When an O atom (bonded to 1 In and 2 Zn; to 1 In and 3 Zn without the defect; 3.31 Å from the defect) at an O vacancy (charge +2; the missing O was bonded to 2 In and 2 Zn; nearest metals Zn at 2.3 Å, In at 2.5 Å, Zn at 3.1 Å, Ga at 3.3 Å and In at 3.3 Å) in amorphous InGaZnO4 of low density (5.24 g/cm³) is calculated with HSE06 on r²SCAN geometries (remark: such values missed their lab check; a learned potential made the glass), the ¹⁷O quadrupolar coupling constant C_Q is 4.63 MHz.